r²SCAN + spin-orbit coupling + Boltzmann transport with a constant mean free path predicts that CuSe (Cmcm) (r2SCAN structure, axes a < b < c) (remark: not checked against measurements) has a transverse orbital magnetoresistance Δρ/ρ (averaged over three axes, with field times mean free path at 100 T nm) of 2.8 %, a transverse orbital magnetoresistance Δρ/ρ (averaged over three axes, with field times mean free path at 1000 T nm) of 84 %, a longitudinal orbital magnetoresistance Δρ/ρ (averaged over three axes, with field times mean free path at 100 T nm) of 0.52 % and a longitudinal orbital magnetoresistance Δρ/ρ (averaged over three axes, with field times mean free path at 1000 T nm) of 6.8 %.
r2SCAN meta-GGA gives an In atom (bonded to 6 O; 3.79 Å from the defect) at interstitial H (charge +1; as a hydroxyl; nearest metals In at 2.4 Å, In at 2.6 Å, Ga at 2.9 Å, In at 3.0 Å and Ga at 3.1 Å) in amorphous InGaZnO4 (remark: such values missed their lab check, which had only other elements; a learned potential made the glass) a quadrupole coupling C_Q of ¹¹⁵In of -63 MHz and a field-gradient asymmetry η of 0.86.
r²SCAN+rVV10 predicts that a freestanding (001)-oriented HfO2 thin film 6 cation layers thick, cut from the ferroelectric orthorhombic Pca2_1 phase (polar axis c, with 2 × (OH⁻ added on the positive face and H⁺ added on the negative face) per 26 Å² cell, faces named by its polarization as cut) (remark: not checked against measurements; the film left that phase as it relaxed, and what it became depends on the search) has a mean bond length of O bound to 2 cations (at the polarization's negative face) of 1.99 Å, a mean Bader charge of O bound to 2 cations (at the polarization's negative face) of -1.27 e, a mean bond length of O bound to 3 cations (at the polarization's negative face) of 2.10 Å, a mean Bader charge of O bound to 3 cations (at the polarization's negative face) of -1.32 e, a mean bond length of OH bound to 2 cations (at the polarization's negative face) of 2.17 Å and a mean Bader charge of OH bound to 2 cations (at the polarization's negative face) of -0.68 e.
rev-vdW-DF2 on r²SCAN+rVV10 geometries gives single Bi atom on suspended graphene with a one-ring pore (six C atoms removed) and N substituted at its 6 rim sites (remark: the same calculation in r2SCAN+rVV10 missed its lab check) a binding energy (at its deepest site, against the free atom, positive if bound) of 4.41 eV and an energy relative to an adatom on the pristine sheet (at its deepest site) of -4.23 eV.
PBEsol on HSE06 geometries gives an O vacancy (charge +2; 3.1 Å into the amorphous ZrO2 from the interface; nearest its centre are Zr at 2.3 Å, O at 2.4 Å and Zr at 2.5 Å) in a stack of amorphous ZrO2 film on amorphous Al2O3 (remark: atoms' shifts narrowly missed their lab check; one small model of the interface; includes a wider rearrangement of the stack) an initial-state O 1s binding-energy shift caused by the defect (one atom 3.0 Å from the defect's centre) of 0.16 eV, an initial-state O 1s binding-energy shift caused by the defect (one atom 3.2 Å from the defect's centre) of 0.30 eV, an initial-state O 1s binding-energy shift caused by the defect (one atom 3.3 Å from the defect's centre, the 3rd highest in value of 3 sorts there) of 0.21 eV, an initial-state O 1s binding-energy shift caused by the defect (one atom 3.3 Å from the defect's centre, the 2nd highest in value of 3 sorts there) of 0.29 eV, an initial-state O 1s binding-energy shift caused by the defect (one atom 3.3 Å from the defect's centre, the highest in value of 3 sorts there) of 0.44 eV and an initial-state O 1s binding-energy shift caused by the defect (one atom 3.6 Å from the defect's centre, the lower in value of 2 sorts there) of 0.07 eV.
transition-state theory on rev-vdW-DF2//r²SCAN+rVV10 predicts that tricarbonyl(trimethylenemethane)ruthenium adsorbed on a full inhibitor layer of butylphosphonic acid (bound by BuPO3H2 → PC4H10O3* + H*; 3.8 per nm²) on bare C54-TiSi2(001) (1.57 nm² cell, gas at 10 Pa) (remark: not checked against measurements; the slab has a lower form; with estimated vibrations) has a log10 of the equilibrium fractional coverage by the intact molecule, ignoring reactions (250 °C) of -8.5.
CCSD(T)//ωB97X-D3(BJ) gives the gas-phase dissociative ionization e⁻ + InMe2(OSiH3) → InMe(OSiH3) + CH3⁺ + 2 e⁻ (remark: not checked against measurements) a thermochemical threshold energy at 0 K of 12.46 eV.
r²SCAN-D4/SMD//B3LYP-D4 with no outer waters and a literature proton hydration energy gives the aqueous half-reaction [Cu(NH3)3(H2O)2]²⁺ + e⁻ ⇌ [Cu(NH3)3]⁺ + 2 H2O (remark: the same calculation in ωB97M-V/SMD missed its lab check; the method's mean absolute error on like measurements is 0.26 V) a standard reduction potential vs SHE of 0.10 V.
r²SCAN + T-matrix and Boltzmann transport gives As on Ga's site in zinc-blende GaP (F-43m) (charge +2, no free-carrier scattering, 1e20 defects/cm³, 300 K, relaxation-time approximation) (remark: this method missed its lab check on dopants that give free carriers; the defect's scattering is probably a little low) a phonon frequency (below which 50% of the heat is carried) of 1.9 THz and a phonon mean free path (below which 50% of the heat is carried) of 800 nm.
r²SCAN+rVV10 predicts that ZrO2:Al,Ta (6.25 and 6.25 cat%, respectively) in the monoclinic P21/c phase (epitaxially strained to the (001) plane of the polar phase at +2% biaxial strain, in its own lowest-energy orientation, single Zr28Al2Ta2O64 SQS) has an effective coordination number of Al of 5.4, a mean bond length of Al of 1.944 Å, an effective coordination number of Zr of 6.5, a mean bond length of Zr of 2.132 Å, an effective coordination number of Ta of 6.5 and a mean bond length of Ta of 2.039 Å.
HSE06 on r²SCAN geometries gives an O atom (bonded to 1 In, 1 Ga and 1 Zn; 3.32 Å from the defect) at an O vacancy (charge 0; the missing O was bonded to 3 In and 1 Zn; nearest metals In at 1.9 Å, In at 2.2 Å, Zn at 2.3 Å, In at 2.3 Å and Zn at 3.2 Å) in a-In–Ga–Zn–O with cation ratio In:Ga:Zn = 4:2:3 (remark: such values missed their lab check; a learned potential made the glass; it may ionize in a larger cell) a quadrupole coupling C_Q of ¹⁷O of 3.83 MHz.
transition-state theory on r²SCAN+rVV10 predicts that a single Ru adatom at a close-packed step of W(110) (remark: this method missed its lab check on barriers; the slab's magnetism may be an artefact) has a rate per path of hopping along the step's foot (25 °C) of 5.9 s⁻¹, a rate per path of hopping along the step's foot (100 °C) of 1300 s⁻¹, a rate per path of hopping along the step's foot (250 °C) of 640000 s⁻¹ and a rate per path of hopping along the step's foot (400 °C) of 2e+07 s⁻¹.
r²SCAN+rVV10 gives brookite-type TiO2 with 1 Be on the Ti sublattice and 1 vacancy on the O sublattice per 16 formula units (most stable of the configurations tested, unstressed, P1 space group) (remark: not checked against measurements; the brookite cell is partly reconstructed; the brookite cell's phonons weren't tested) a shortest lattice constant of 5.103 Å, a middle lattice constant of 5.463 Å, a longest lattice constant of 9.166 Å, a volume per formula unit of 31.94 Å³ and a largest displacement from an ideal site of 1.27 Å.
scalar-relativistic CCSD(T) gives the isolated neutral Cr–Ga diatomic system (lowest electronic state found, head-on collision, vs. center-of-mass energy) (remark: not checked against measurements) a distance of closest approach (at 3000 eV) of 0.3742 Å.
r²SCAN+rVV10 gives Ta(NtBu)(NEt2)3 adsorbed on 4H-SiC(0001), with one OH on each top Si atom (coverage 0.56 per nm², intact) (remark: an idealized termination) a deformation energy of the surface of 0.02 eV, a deformation energy of the adsorbate of 0.05 eV, an interaction energy of the deformed adsorbate and surface of -1.04 eV and a nonlocal dispersion term of the adsorption energy of -0.81 eV.
harmonic transition-state theory on r²SCAN+rVV10//rev-vdW-DF2 gives the reaction MoO(OH)Br2* → MoO2Br2* + H* on Mo(321) (remark: the same calculation in rev-vdW-DF2 missed its lab check on barriers) a log10 of the forward rate constant in s⁻¹ (200 °C) of 8.4, a log10 of the forward rate constant in s⁻¹ (300 °C) of 9.2, a log10 of the forward rate constant in s⁻¹ (400 °C) of 9.7 and a log10 of the backward rate constant in s⁻¹ (300 °C, per site at unit coverages) of -1.2.